DFT results

6-atom Nb cluster on the bare TaC(100) surface, unreacted with the surface
functional: RPBE
remark: the same calculation in r2SCAN+rVV10 missed its lab check; the program warned about an electronic state
energy of the heaped or upright form relative to the flat-lying form: 0.97 eV